Relaxed structures from a DFT study of these cases, among others:
- aminated monoclinic HfO2(001), with 3.8 bridging NH2 and 3.8 bridging OH per nm², after adsorbing 0.9 HF per nm²
- aminated monoclinic HfO2(001), with 3.8 bridging NH2 and 3.8 bridging OH per nm², after adsorbing 1.9 HF per nm²
- the reaction HF(g) → HF(surface, split or whole) on aminated monoclinic HfO2(001), with 3.8 bridging NH2 and 3.8 bridging OH per nm², after adsorbing 3.8 HF per nm²
- the removal of one surface atom as H2O(g) on aminated monoclinic HfO2(001), with 3.8 bridging NH2 and 3.8 bridging OH per nm², after adsorbing 3.8 HF per nm²
- the reaction HF(g) → HF(surface, split or whole) on aminated monoclinic HfO2(001), with 3.8 bridging NH2 and 3.8 bridging OH per nm², after adsorbing 5.7 HF per nm²
- the removal of one surface atom as HfF4(g) on aminated monoclinic HfO2(001), with 3.8 bridging NH2 and 3.8 bridging OH per nm², after adsorbing 5.7 HF per nm²
- the removal of one surface atom as H2O(g) on aminated monoclinic HfO2(001), with 3.8 bridging NH2 and 3.8 bridging OH per nm², after adsorbing 5.7 HF per nm²
- the reaction HF(g) → HF(surface, split or whole) on aminated monoclinic HfO2(001), with 3.8 bridging NH2 and 3.8 bridging OH per nm², after adsorbing 7.6 HF per nm²

They can include metastable forms and reference structures, such as a clean host or a free molecule. Learned potentials proposed many of the starting structures, and made any amorphous part.

The surface at one coverage (FH25Hf32N8O64), relaxed in r2SCAN+rVV10 with the first 40 atoms held:
130
Lattice="10.179 0 0 0 10.3684 0 0 0 32" pbc="T T F"
H 9.373 1.047 2
H 4.284 1.05 2.001
H 4.287 6.232 2
H 9.374 6.232 2.001
H 3.098 2.048 2.49
H 8.188 2.046 2.488
H 3.101 7.231 2.486
H 8.187 7.23 2.488
N 3.767 1.36 2.815
N 8.857 1.359 2.814
N 3.769 6.543 2.813
N 8.856 6.543 2.814
O 4.429 3.962 3.258
O 9.518 3.962 3.258
O 4.428 9.146 3.258
O 9.518 9.146 3.258
H 0.518 0.019 3.366
H 5.608 0.019 3.366
H 0.519 5.203 3.366
H 5.607 5.203 3.37
O 1.145 0.739 3.639
O 6.234 0.739 3.64
O 1.146 5.925 3.638
O 6.234 5.923 3.642
Hf 2.993 4.974 4.156
Hf 8.082 4.974 4.157
Hf 2.992 10.159 4.157
Hf 8.082 10.158 4.157
Hf 5.071 2.413 4.383
Hf 10.161 2.412 4.382
Hf 5.071 7.597 4.383
Hf 10.16 7.596 4.383
O 1.775 3.385 4.637
O 6.864 3.384 4.637
O 1.775 8.568 4.637
O 6.864 8.569 4.637
O 3.574 1.24 5.471
O 8.664 1.239 5.471
O 3.574 6.424 5.47
O 8.663 6.423 5.471
O 4.037 3.893 5.783
O 9.128 3.893 5.773
O 4.039 9.079 5.782
O 9.128 9.077 5.772
O 0.779 1.702 6.33
O 5.876 1.686 6.316
O 0.78 6.885 6.33
O 5.875 6.87 6.314
Hf 2.464 2.776 6.662
Hf 7.546 2.784 6.652
Hf 2.463 7.963 6.66
Hf 7.544 7.971 6.656
Hf 4.704 0.229 7.114
Hf 9.803 0.212 7.098
Hf 4.699 5.414 7.107
Hf 9.799 5.401 7.1
O 1.348 4.323 7.343
O 1.353 9.513 7.339
O 6.399 4.296 7.37
O 6.406 9.486 7.374
O 8.225 1.337 8.043
O 8.223 6.524 8.042
O 3.134 1.345 8.063
O 3.133 6.531 8.056
O 8.697 3.843 8.33
O 8.706 9.032 8.33
O 3.63 3.859 8.377
O 3.636 9.045 8.37
O 0.342 0.842 8.998
O 5.462 0.915 8.987
O 0.341 6.027 8.995
O 5.463 6.101 8.968
Hf 2.059 4.951 9.281
Hf 7.153 4.971 9.278
Hf 2.062 10.13 9.287
Hf 7.173 10.167 9.291
Hf 4.285 2.39 9.736
Hf 9.327 2.352 9.683
Hf 9.333 7.548 9.69
Hf 4.298 7.581 9.723
O 0.892 3.427 9.948
O 0.918 8.582 9.922
O 5.995 8.692 10.046
O 5.969 3.517 10.066
O 2.726 1.242 10.631
O 7.832 1.24 10.64
O 2.76 6.419 10.617
O 7.84 6.403 10.626
O 8.306 3.895 10.925
O 8.324 9.099 10.932
O 3.171 3.932 11.039
O 3.189 9.116 11.02
O 10.093 1.7 11.639
O 5.102 6.906 11.624
O 10.105 6.87 11.645
O 5.037 1.731 11.66
Hf 1.574 2.794 11.884
Hf 1.596 7.932 11.869
Hf 6.684 2.895 12.004
Hf 6.699 8.116 11.977
Hf 9.001 5.283 12.226
Hf 9.063 0.123 12.311
Hf 3.802 0.291 12.287
Hf 3.857 5.478 12.274
O 0.633 9.485 12.611
O 0.564 4.312 12.682
O 5.548 4.391 12.727
O 5.535 9.573 12.683
H 6.652 0.49 13.138
O 7.338 1.205 13.188
O 2.597 1.678 13.226
H 6.716 5.769 13.203
O 7.428 6.452 13.192
O 2.718 6.903 13.195
F 8.06 8.989 13.434
N 8.089 3.825 13.602
H 8.775 3.15 13.916
H 3.17 3.333 14.149
H 3.244 8.466 14.076
N 3.14 4.359 14.205
N 3.306 9.485 14.248
H 0.592 1.057 14.384
H 7.535 4.097 14.405
H 2.183 4.652 14.388
N 9.816 0.705 14.472
H 2.442 9.794 14.676
H 4.076 9.642 14.889
H 9.853 10.174 14.941
H 9.247 1.332 15.027
H 3.73 4.66 14.973

The surface at one coverage (F2H26Hf32N8O64), relaxed in r2SCAN+rVV10 with the first 40 atoms held:
132
Lattice="10.179 0 0 0 10.3684 0 0 0 32" pbc="T T F"
H 9.373 1.047 2
H 4.284 1.05 2.001
H 4.287 6.232 2
H 9.374 6.232 2.001
H 3.098 2.048 2.49
H 8.188 2.046 2.488
H 3.101 7.231 2.486
H 8.187 7.23 2.488
N 3.767 1.36 2.815
N 8.857 1.359 2.814
N 3.769 6.543 2.813
N 8.856 6.543 2.814
O 4.429 3.962 3.258
O 9.518 3.962 3.258
O 4.428 9.146 3.258
O 9.518 9.146 3.258
H 0.518 0.019 3.366
H 5.608 0.019 3.366
H 0.519 5.203 3.366
H 5.607 5.203 3.37
O 1.145 0.739 3.639
O 6.234 0.739 3.64
O 1.146 5.925 3.638
O 6.234 5.923 3.642
Hf 2.993 4.974 4.156
Hf 8.082 4.974 4.157
Hf 2.992 10.159 4.157
Hf 8.082 10.158 4.157
Hf 5.071 2.413 4.383
Hf 10.161 2.412 4.382
Hf 5.071 7.597 4.383
Hf 10.16 7.596 4.383
O 1.775 3.385 4.637
O 6.864 3.384 4.637
O 1.775 8.568 4.637
O 6.864 8.569 4.637
O 3.574 1.24 5.471
O 8.664 1.239 5.471
O 3.574 6.424 5.47
O 8.663 6.423 5.471
O 4.037 3.896 5.771
O 9.127 3.895 5.771
O 4.04 9.083 5.773
O 9.13 9.082 5.773
O 0.78 1.695 6.334
O 5.869 1.695 6.334
O 0.78 6.878 6.329
O 5.869 6.879 6.33
Hf 2.466 2.772 6.655
Hf 7.555 2.772 6.655
Hf 2.462 7.964 6.657
Hf 7.551 7.964 6.657
Hf 4.704 0.22 7.114
Hf 9.794 0.22 7.113
Hf 4.696 5.406 7.103
Hf 9.785 5.406 7.103
O 1.32 4.298 7.36
O 6.41 4.298 7.36
O 1.333 9.5 7.361
O 6.423 9.5 7.361
O 3.128 6.519 8.043
O 8.217 6.519 8.043
O 3.13 1.333 8.059
O 8.22 1.333 8.059
O 3.618 3.835 8.326
O 8.707 3.835 8.326
O 3.631 9.029 8.326
O 8.72 9.029 8.326
O 0.34 0.86 9.032
O 5.429 0.86 9.032
O 0.335 6.041 8.999
O 5.424 6.041 9
Hf 2.051 4.947 9.258
Hf 7.141 4.947 9.258
Hf 2.073 10.136 9.282
Hf 7.162 10.137 9.282
Hf 4.272 2.394 9.719
Hf 9.362 2.394 9.719
Hf 4.294 7.589 9.702
Hf 9.384 7.589 9.702
O 0.877 3.468 10.034
O 5.966 3.468 10.034
O 0.937 8.601 9.972
O 6.026 8.601 9.972
O 2.702 1.284 10.644
O 7.792 1.284 10.644
O 2.719 6.458 10.599
O 7.808 6.458 10.599
O 3.171 3.946 10.896
O 8.261 3.946 10.896
O 3.209 9.141 10.912
O 8.298 9.141 10.912
O 5.004 6.952 11.685
O 10.094 6.952 11.685
O 4.917 1.834 11.753
O 10.006 1.834 11.753
Hf 1.691 7.92 11.93
Hf 6.781 7.92 11.93
Hf 1.655 2.758 11.969
Hf 6.745 2.758 11.969
Hf 3.751 5.41 12.214
Hf 8.841 5.41 12.214
Hf 3.743 0.251 12.315
Hf 8.832 0.251 12.315
O 0.52 9.56 12.572
O 5.61 9.56 12.572
O 0.517 4.446 12.724
O 5.607 4.446 12.724
H 1.137 10.269 12.902
H 6.226 10.269 12.902
H 1.142 5.164 13.002
H 6.232 5.164 13.002
O 2.167 1.196 13.143
O 7.256 1.196 13.143
O 2.338 6.433 13.134
O 7.428 6.433 13.134
F 2.916 8.983 13.393
F 8.006 8.983 13.393
N 2.985 3.802 13.535
N 8.075 3.802 13.535
H 3.71 3.149 13.807
H 8.799 3.149 13.807
H 2.5 4.088 14.377
H 7.589 4.088 14.377
N 4.542 0.675 14.511
N 9.632 0.674 14.511
H 0.412 1.022 14.519
H 5.503 1.02 14.519
H 3.936 1.298 15.031
H 9.024 1.294 15.033
H 4.533 10.137 14.968
H 9.625 10.136 14.966

The surface at one coverage (F2H26Hf32N8O64), relaxed in r2SCAN+rVV10 with the first 40 atoms held:
132
Lattice="10.179 0 0 0 10.3684 0 0 0 32" pbc="T T F"
H 9.373 1.047 2
H 4.284 1.05 2.001
H 4.287 6.232 2
H 9.374 6.232 2.001
H 3.098 2.048 2.49
H 8.188 2.046 2.488
H 3.101 7.231 2.486
H 8.187 7.23 2.488
N 3.767 1.36 2.815
N 8.857 1.359 2.814
N 3.769 6.543 2.813
N 8.856 6.543 2.814
O 4.429 3.962 3.258
O 9.518 3.962 3.258
O 4.428 9.146 3.258
O 9.518 9.146 3.258
H 0.518 0.019 3.366
H 5.608 0.019 3.366
H 0.519 5.203 3.366
H 5.607 5.203 3.37
O 1.145 0.739 3.639
O 6.234 0.739 3.64
O 1.146 5.925 3.638
O 6.234 5.923 3.642
Hf 2.993 4.974 4.156
Hf 8.082 4.974 4.157
Hf 2.992 10.159 4.157
Hf 8.082 10.158 4.157
Hf 5.071 2.413 4.383
Hf 10.161 2.412 4.382
Hf 5.071 7.597 4.383
Hf 10.16 7.596 4.383
O 1.775 3.385 4.637
O 6.864 3.384 4.637
O 1.775 8.568 4.637
O 6.864 8.569 4.637
O 3.574 1.24 5.471
O 8.664 1.239 5.471
O 3.574 6.424 5.47
O 8.663 6.423 5.471
O 4.039 3.894 5.785
O 9.126 3.891 5.775
O 4.038 9.078 5.785
O 9.126 9.075 5.774
O 0.785 1.694 6.316
O 5.877 1.685 6.316
O 0.785 6.878 6.317
O 5.877 6.87 6.317
Hf 2.463 2.775 6.658
Hf 7.543 2.788 6.657
Hf 2.462 7.959 6.658
Hf 7.543 7.972 6.658
Hf 4.707 0.227 7.113
Hf 9.799 0.22 7.096
Hf 4.707 5.411 7.113
Hf 9.798 5.403 7.096
O 1.342 4.316 7.345
O 1.343 9.5 7.345
O 6.404 4.296 7.383
O 6.404 9.48 7.383
O 8.221 1.34 8.049
O 8.22 6.524 8.049
O 3.14 1.348 8.055
O 3.14 6.532 8.055
O 8.703 3.853 8.34
O 8.703 9.037 8.34
O 3.629 3.862 8.379
O 3.629 9.047 8.38
O 0.358 0.875 8.964
O 5.466 0.911 8.984
O 0.358 6.059 8.964
O 5.466 6.096 8.984
Hf 2.052 4.952 9.277
Hf 7.172 4.979 9.305
Hf 2.052 10.136 9.277
Hf 7.172 10.163 9.305
Hf 4.295 2.389 9.724
Hf 9.323 2.358 9.689
Hf 9.324 7.542 9.689
Hf 4.295 7.574 9.723
O 0.885 3.444 9.96
O 0.885 8.628 9.96
O 5.985 3.507 10.06
O 5.986 8.691 10.06
O 2.753 1.231 10.617
O 7.832 1.246 10.649
O 2.753 6.415 10.617
O 7.832 6.43 10.649
O 3.174 3.921 11.04
O 8.316 3.911 10.957
O 3.174 9.105 11.04
O 8.316 9.096 10.957
O 10.15 1.605 11.574
O 5.061 1.729 11.64
O 10.151 6.79 11.574
O 5.061 6.913 11.64
Hf 1.586 2.756 11.869
Hf 1.586 7.94 11.869
Hf 6.695 2.898 11.985
Hf 6.695 8.082 11.985
Hf 9.056 0.125 12.341
Hf 3.837 0.278 12.273
Hf 9.055 5.31 12.341
Hf 3.837 5.462 12.273
O 0.562 4.214 12.722
O 5.548 4.382 12.7
O 0.562 9.399 12.722
O 5.548 9.566 12.7
H 6.635 0.501 13.139
H 6.635 5.685 13.139
O 7.328 1.211 13.19
O 2.632 1.654 13.215
O 7.328 6.395 13.19
O 2.632 6.838 13.215
F 8.068 3.758 13.471
F 8.068 8.942 13.471
H 3.242 3.257 14.081
H 3.242 8.441 14.08
N 3.233 4.28 14.207
N 3.234 9.464 14.207
H 0.619 1.23 14.335
N 9.78 1.156 14.338
H 9.373 2.09 14.344
N 9.78 6.34 14.337
H 0.619 6.414 14.335
H 9.373 7.274 14.344
H 2.303 4.552 14.508
H 2.305 9.737 14.512
H 3.907 4.517 14.926
H 3.911 9.699 14.925
H 9.475 0.676 15.176
H 9.474 5.86 15.176

The surface at one coverage (F4H28Hf32N8O64), relaxed in r2SCAN+rVV10 with the first 40 atoms held:
136
Lattice="10.179 0 0 0 10.3684 0 0 0 32" pbc="T T F"
H 9.373 1.047 2
H 4.284 1.05 2.001
H 4.287 6.232 2
H 9.374 6.232 2.001
H 3.098 2.048 2.49
H 8.188 2.046 2.488
H 3.101 7.231 2.486
H 8.187 7.23 2.488
N 3.767 1.36 2.815
N 8.857 1.359 2.814
N 3.769 6.543 2.813
N 8.856 6.543 2.814
O 4.429 3.962 3.258
O 9.518 3.962 3.258
O 4.428 9.146 3.258
O 9.518 9.146 3.258
H 0.518 0.019 3.366
H 5.608 0.019 3.366
H 0.519 5.203 3.366
H 5.607 5.203 3.37
O 1.145 0.739 3.639
O 6.234 0.739 3.64
O 1.146 5.925 3.638
O 6.234 5.923 3.642
Hf 2.993 4.974 4.156
Hf 8.082 4.974 4.157
Hf 2.992 10.159 4.157
Hf 8.082 10.158 4.157
Hf 5.071 2.413 4.383
Hf 10.161 2.412 4.382
Hf 5.071 7.597 4.383
Hf 10.16 7.596 4.383
O 1.775 3.385 4.637
O 6.864 3.384 4.637
O 1.775 8.568 4.637
O 6.864 8.569 4.637
O 3.574 1.24 5.471
O 8.664 1.239 5.471
O 3.574 6.424 5.47
O 8.663 6.423 5.471
O 4.038 3.895 5.773
O 9.128 3.895 5.773
O 4.038 9.079 5.774
O 9.128 9.079 5.773
O 0.783 1.691 6.326
O 5.873 1.691 6.326
O 0.783 6.875 6.326
O 5.872 6.876 6.327
Hf 2.463 2.778 6.655
Hf 7.552 2.778 6.655
Hf 2.462 7.962 6.655
Hf 7.552 7.962 6.655
Hf 4.703 0.221 7.108
Hf 9.793 0.221 7.108
Hf 4.703 5.405 7.108
Hf 9.792 5.405 7.108
O 1.324 4.302 7.364
O 6.414 4.302 7.364
O 1.324 9.486 7.364
O 6.414 9.487 7.364
O 3.128 1.336 8.055
O 8.218 1.336 8.055
O 3.128 6.52 8.055
O 8.218 6.52 8.055
O 3.621 3.846 8.329
O 8.71 3.846 8.329
O 3.621 9.03 8.329
O 8.71 9.03 8.329
O 0.346 0.869 9.001
O 5.436 0.868 9.001
O 0.346 6.053 9.001
O 5.435 6.052 9.001
Hf 2.065 4.951 9.277
Hf 7.154 4.951 9.277
Hf 2.065 10.135 9.277
Hf 7.154 10.135 9.277
Hf 4.273 2.392 9.704
Hf 9.362 2.392 9.704
Hf 4.273 7.576 9.704
Hf 9.362 7.576 9.704
O 0.897 3.448 10.004
O 5.987 3.448 10.004
O 0.897 8.632 10.004
O 5.987 8.632 10.004
O 2.707 1.278 10.632
O 7.797 1.278 10.632
O 2.707 6.462 10.632
O 7.797 6.462 10.632
O 3.185 3.955 10.924
O 8.274 3.955 10.924
O 3.185 9.139 10.924
O 8.274 9.139 10.924
O 4.965 1.755 11.661
O 10.055 1.755 11.661
O 4.965 6.94 11.661
O 10.054 6.94 11.661
Hf 1.654 2.74 11.92
Hf 6.744 2.74 11.92
Hf 1.654 7.924 11.92
Hf 6.744 7.924 11.92
Hf 3.742 0.26 12.319
Hf 8.832 0.26 12.319
Hf 3.742 5.444 12.319
Hf 8.832 5.444 12.319
O 0.483 4.329 12.688
O 5.572 4.329 12.688
O 0.483 9.514 12.688
O 5.572 9.514 12.687
H 1.107 5.032 13.002
H 6.196 5.032 13.002
H 1.107 10.216 13.002
H 6.196 10.216 13.002
O 2.174 1.212 13.134
O 7.263 1.212 13.134
O 2.174 6.396 13.134
O 7.264 6.396 13.134
F 2.932 3.77 13.411
F 8.021 3.77 13.411
F 2.932 8.954 13.411
F 8.021 8.955 13.411
N 4.539 1.105 14.387
N 9.629 1.109 14.386
H 0.465 1.19 14.438
H 5.554 1.187 14.44
H 4.124 2.034 14.421
H 9.214 2.037 14.418
N 4.54 6.292 14.386
N 9.629 6.29 14.387
H 0.466 6.373 14.437
H 5.555 6.376 14.436
H 4.123 7.22 14.421
H 9.212 7.217 14.423
H 4.197 0.579 15.182
H 9.287 0.584 15.183
H 4.201 5.766 15.182
H 9.29 5.761 15.182

The surface at one coverage (F6H30Hf32N8O64), relaxed in r2SCAN+rVV10 with the first 40 atoms held:
140
Lattice="10.179 0 0 0 10.3684 0 0 0 32" pbc="T T F"
H 9.373 1.047 2
H 4.284 1.05 2.001
H 4.287 6.232 2
H 9.374 6.232 2.001
H 3.098 2.048 2.49
H 8.188 2.046 2.488
H 3.101 7.231 2.486
H 8.187 7.23 2.488
N 3.767 1.36 2.815
N 8.857 1.359 2.814
N 3.769 6.543 2.813
N 8.856 6.543 2.814
O 4.429 3.962 3.258
O 9.518 3.962 3.258
O 4.428 9.146 3.258
O 9.518 9.146 3.258
H 0.518 0.019 3.366
H 5.608 0.019 3.366
H 0.519 5.203 3.366
H 5.607 5.203 3.37
O 1.145 0.739 3.639
O 6.234 0.739 3.64
O 1.146 5.925 3.638
O 6.234 5.923 3.642
Hf 2.993 4.974 4.156
Hf 8.082 4.974 4.157
Hf 2.992 10.159 4.157
Hf 8.082 10.158 4.157
Hf 5.071 2.413 4.383
Hf 10.161 2.412 4.382
Hf 5.071 7.597 4.383
Hf 10.16 7.596 4.383
O 1.775 3.385 4.637
O 6.864 3.384 4.637
O 1.775 8.568 4.637
O 6.864 8.569 4.637
O 3.574 1.24 5.471
O 8.664 1.239 5.471
O 3.574 6.424 5.47
O 8.663 6.423 5.471
O 4.039 3.893 5.769
O 9.131 3.897 5.767
O 4.041 9.081 5.767
O 9.129 9.077 5.769
O 0.78 1.697 6.33
O 5.868 1.698 6.331
O 0.779 6.881 6.331
O 5.868 6.883 6.331
Hf 7.554 2.78 6.649
Hf 2.464 7.963 6.649
Hf 2.465 2.778 6.659
Hf 7.554 7.962 6.659
Hf 4.704 0.22 7.111
Hf 9.796 0.214 7.101
Hf 4.706 5.398 7.101
Hf 9.793 5.404 7.111
O 6.422 4.313 7.347
O 1.332 9.496 7.347
O 1.331 4.312 7.353
O 6.42 9.496 7.353
O 3.122 1.334 8.072
O 8.216 1.33 8.053
O 3.126 6.515 8.053
O 8.212 6.519 8.073
O 3.625 3.838 8.322
O 8.709 3.838 8.307
O 3.62 9.022 8.307
O 8.715 9.022 8.322
O 0.342 0.854 8.996
O 5.425 0.855 9.01
O 0.336 6.04 9.01
O 5.431 6.038 8.997
Hf 7.154 4.949 9.267
Hf 2.078 4.964 9.265
Hf 2.064 10.133 9.266
Hf 7.167 10.148 9.265
Hf 4.272 2.39 9.727
Hf 9.358 2.383 9.684
Hf 4.268 7.567 9.684
Hf 9.362 7.574 9.728
O 0.9 3.441 9.968
O 6.002 3.42 9.968
O 0.912 8.605 9.97
O 5.99 8.625 9.969
O 7.795 1.292 10.634
O 2.705 6.477 10.633
O 2.677 1.273 10.681
O 7.767 6.457 10.681
O 3.173 3.982 10.898
O 8.294 3.959 10.873
O 3.204 9.143 10.873
O 8.263 9.167 10.899
O 10.055 1.767 11.639
O 4.966 6.951 11.64
O 4.947 1.744 11.68
O 10.036 6.928 11.681
Hf 6.777 2.696 11.893
Hf 1.621 2.806 11.861
Hf 1.688 7.881 11.894
Hf 6.711 7.99 11.862
Hf 3.721 0.205 12.31
Hf 8.81 5.388 12.311
Hf 8.859 0.271 12.384
F 5.514 4.252 12.428
Hf 3.769 5.455 12.383
F 0.424 9.436 12.43
O 0.49 4.393 12.599
O 5.579 9.577 12.6
H 1.119 5.116 12.903
H 6.208 10.3 12.902
O 7.245 1.166 13.14
O 2.156 6.35 13.14
O 2.106 1.269 13.212
O 7.196 6.454 13.213
F 2.929 3.71 13.338
O 7.908 3.799 13.349
F 8.018 8.895 13.34
O 2.819 8.984 13.349
H 1.369 0.781 13.62
H 6.459 5.963 13.619
F 9.761 0.642 14.156
F 4.67 5.821 14.156
H 8.106 3.44 14.257
H 3.03 8.627 14.256
N 4.496 0.998 14.409
H 5.512 1.079 14.447
N 9.588 6.18 14.41
H 0.424 6.264 14.447
H 4.083 1.922 14.515
H 9.171 7.101 14.521
H 4.174 0.418 15.176
H 9.27 5.596 15.176
H 8.941 1.839 15.271
H 3.845 7.021 15.267
N 8.51 2.643 15.735
N 3.47 7.85 15.736
H 7.67 2.312 16.194
H 2.659 7.561 16.269
H 4.17 8.158 16.4
H 9.145 2.95 16.462

The surface at one coverage (F8H32Hf32N8O64), relaxed in r2SCAN+rVV10 with the first 40 atoms held:
144
Lattice="10.179 0 0 0 10.3684 0 0 0 32" pbc="T T F"
H 9.373 1.047 2
H 4.284 1.05 2.001
H 4.287 6.232 2
H 9.374 6.232 2.001
H 3.098 2.048 2.49
H 8.188 2.046 2.488
H 3.101 7.231 2.486
H 8.187 7.23 2.488
N 3.767 1.36 2.815
N 8.857 1.359 2.814
N 3.769 6.543 2.813
N 8.856 6.543 2.814
O 4.429 3.962 3.258
O 9.518 3.962 3.258
O 4.428 9.146 3.258
O 9.518 9.146 3.258
H 0.518 0.019 3.366
H 5.608 0.019 3.366
H 0.519 5.203 3.366
H 5.607 5.203 3.37
O 1.145 0.739 3.639
O 6.234 0.739 3.64
O 1.146 5.925 3.638
O 6.234 5.923 3.642
Hf 2.993 4.974 4.156
Hf 8.082 4.974 4.157
Hf 2.992 10.159 4.157
Hf 8.082 10.158 4.157
Hf 5.071 2.413 4.383
Hf 10.161 2.412 4.382
Hf 5.071 7.597 4.383
Hf 10.16 7.596 4.383
O 1.775 3.385 4.637
O 6.864 3.384 4.637
O 1.775 8.568 4.637
O 6.864 8.569 4.637
O 3.574 1.24 5.471
O 8.664 1.239 5.471
O 3.574 6.424 5.47
O 8.663 6.423 5.471
O 4.042 3.895 5.766
O 9.13 3.894 5.768
O 4.041 9.079 5.767
O 9.13 9.078 5.768
O 0.778 1.7 6.329
O 5.871 1.697 6.33
O 0.778 6.884 6.329
O 5.87 6.882 6.33
Hf 2.462 2.783 6.652
Hf 7.554 2.78 6.655
Hf 2.462 7.966 6.651
Hf 7.554 7.964 6.655
Hf 4.708 0.217 7.104
Hf 9.798 0.214 7.105
Hf 4.708 5.401 7.104
Hf 9.798 5.398 7.105
O 1.336 4.318 7.344
O 1.336 9.503 7.343
O 6.421 9.497 7.35
O 6.421 4.312 7.35
O 3.124 1.335 8.061
O 8.211 1.331 8.069
O 3.124 6.519 8.061
O 8.211 6.515 8.069
O 3.622 3.84 8.312
O 8.709 3.837 8.318
O 3.622 9.024 8.312
O 8.709 9.021 8.318
O 0.344 0.857 8.992
O 5.428 0.854 9.001
O 0.345 6.041 8.993
O 5.428 6.038 9
Hf 2.083 4.969 9.27
Hf 7.158 4.955 9.273
Hf 7.158 10.139 9.273
Hf 2.083 10.154 9.269
Hf 4.253 2.382 9.702
Hf 9.348 2.368 9.701
Hf 4.253 7.566 9.701
Hf 9.347 7.552 9.701
O 0.897 3.441 9.953
O 5.998 3.424 9.969
O 0.897 8.625 9.952
O 5.999 8.608 9.968
O 7.775 1.248 10.679
O 2.702 1.28 10.659
O 7.775 6.432 10.678
O 2.702 6.465 10.659
O 8.29 3.936 10.899
O 3.204 3.977 10.889
O 8.29 9.12 10.898
O 3.204 9.161 10.888
O 10.069 1.712 11.619
O 4.974 1.751 11.641
O 4.975 6.935 11.639
O 10.068 6.896 11.619
Hf 6.739 2.758 11.845
Hf 6.74 7.941 11.844
Hf 1.616 8.02 11.849
Hf 1.617 2.836 11.85
Hf 8.981 0.167 12.344
Hf 8.981 5.352 12.345
Hf 3.784 0.269 12.368
Hf 3.784 5.455 12.371
O 0.469 4.284 12.597
O 5.582 4.328 12.556
O 0.469 9.468 12.596
O 5.582 9.513 12.552
H 6.095 4.913 13.146
H 6.096 10.098 13.143
H 1.389 0.531 13.179
O 2.064 1.248 13.194
O 7.256 1.195 13.188
H 1.389 5.715 13.18
O 2.063 6.432 13.194
O 7.256 6.379 13.188
F 2.9 3.74 13.324
F 2.9 8.922 13.32
F 7.938 3.701 13.368
F 7.937 8.885 13.368
H 7.449 1.417 14.105
H 7.448 6.602 14.105
F 4.411 0.702 14.212
F 4.414 5.895 14.211
F 9.461 0.677 14.298
H 0.386 3.654 14.258
F 9.462 5.863 14.297
H 0.39 8.84 14.257
H 10.137 2.151 14.87
H 10.15 7.335 14.872
N 0.362 3.072 15.124
N 0.37 8.258 15.123
H 3.366 2.051 15.291
H 3.383 7.252 15.306
H 1.361 2.953 15.507
H 1.369 8.148 15.506
H 3.462 8.85 15.541
H 3.458 3.641 15.565
H 9.937 3.547 15.786
H 9.943 8.731 15.785
N 3.024 2.79 15.909
N 3.037 8.003 15.908
H 3.4 2.606 16.831
H 3.418 7.847 16.833
